Simulation summary

Compound  Space group  Theory  Total magnetic moment per atom [Bohr magnetons per atom]
orthorhombic Hf<sub>3</sub>Th<sub>2</sub>  Cmcm, #63  r2SCAN  0.00